Simulation summary

formula  symmetry  system  method  remark  result
TaAs  I4₁md  freestanding 0.59-nm-thick (001)-oriented thin film, asymmetric slab of 4 atomic layers, ordered O adlayer (8.4 atoms/nm²) on the Ta-terminated top surface, 300 K, transport along the lower-conductivity in-plane <100> direction  RPBE on rescaled r2SCAN geometries  not checked against measurements  ballistic conductance divided by width (Gb/W) 2.80 G₀/nm; ballistic Landauer conductance per cross-sectional area G/A 0.366 ×10¹⁵ S/m²; conductance per unit cross section relative to bulk in the ballistic limit 9.05; conductivity relative to bulk at the same constant relaxation time 7.93; fraction of the adsorbate-free film's ballistic conductance along the same lattice direction 0.596
Al₃Ir  P6₃/mmc  freestanding 1.2-nm-thick (101̄0)-oriented thin film, 10-atomic-layer slab, Al termination on both surfaces, 300 K, current ∥ [12̄10]  PBEsol + non-self-consistent spin-orbit coupling on rescaled r2SCAN geometries  not checked against measurements; partly reconstructed from the ideal cut  ballistic conductance divided by width (Gb/W) 4.89 G₀/nm; ballistic Landauer conductance per cross-sectional area G/A 0.315 ×10¹⁵ S/m²; conductance per unit cross section relative to bulk in the ballistic limit 1.18; conductivity relative to bulk at the same constant relaxation time 0.926